Calculated properties

Compound	Symmetry	Case	Functional	Result	observed
Sb₂Se	P-3m1	-	r²SCAN+rVV10	V/N 29.1 Å^3/atom	-
MnHfGe	P-62m	-	r2SCAN	net spin moment 0.94 Bohr magnetons per atom	-
GeSiO₄	C222₁	-	AFQMC on cohesion (against r²SCAN)	ΔE_coh (AFQMC − DFT) 0.02 eV per atom	-
titanium silicon carbide MAX phase	-	-	r2SCAN	theoretical density 4.51 g/cc; E_compound − E_competing phases -10 meV per atom; atomisation energy per atom 6.58 eV per atom; DOS(EF) 0.36 per eV per atom	density 4520 kg/m³
zinc-blende beryllium polonide	-	-	r²SCAN+rVV10	incompressibility 52 GPa	-
K2HgSnTe4	I-42m	-	AFQMC on cohesion (with the RPA's size correction)	atomisation energy per atom calculated with AFQMC 2.58 eV per atom; correlation fraction of the cohesive energy (E_coh^corr/E_coh) 49 %	-
Hf₂BN	Cmcm	-	r2SCAN	theoretical density 12.92 g/cc; E_compound − E_competing phases 62 meV per atom; atomisation energy per atom 7.32 eV per atom; DOS(EF) 0.24 per eV per atom	-
SrY2F8	C2/m	(201) surface	r2SCAN	E_surf 0.47 J/m^2	-
PbMnF6	Fm-3m	-	r2SCAN	V/N 18.9 Å^3/atom	-
Mn₄Cu₃SrO₁₂	Im-3	-	r²SCAN+U	G 129 GPa; elastic modulus (E) 322 GPa	-
Nb5N6	P63/mcm	-	PBEsol+DMFT at 600 K, paramagnetic	DMFT mass enhancement 1.10; Sommerfeld constant per formula unit calculated within DMFT 11.8 mJ/(mol K²); instantaneous local moment from dynamical mean-field theory 1.57 Bohr magnetons; DMFT persistent local moment 0.11 Bohr magnetons; Eg (DMFT, paramagnetic) 0.0 eV	-
SnVO(PO4)	P-1	-	r²SCAN+U	incompressibility 81 GPa	-
cubic BaSnO3	Pm-3m	-	HSE06	computed VBM–CBM gap 2.51 eV	band gap 3.1 eV (perovskite)
Pt₂Y	Imma	-	r2SCAN	formation enthalpy -1.09 eV per atom	-
CoRbH₃	P6₃/mmc	-	r2SCAN	formation enthalpy -0.22 eV per atom	-
Sb₂Si₃O₉	P6₃/m	-	HSE06	computed direct band gap 5.76 eV	-